Crystal  Space group  System  Functional  Isotropic hyperfine parameter a for ¹⁷O [MHz]  ¹⁷O dipolar hyperfine coupling T (A∥ = a_iso + 2T) [MHz]  Quadrupolar coupling constant χ of oxygen-17 [MHz]  net spin within the atom's Voronoi cell [electrons]
α-quartz SiO₂  P3₂21  Hf–O defect pair (Hf_Si–Oᵢ), charge -1, spin 1/2, about C1 symmetry, nucleus: O with 1 Si at 1.79 Å, 1 Hf at 2.04 Å and 1 O at 2.05 Å, part of the defect and with the most spin  PBEsol on HSE06 geometries  -17.3  -85.8  -7.21  0.533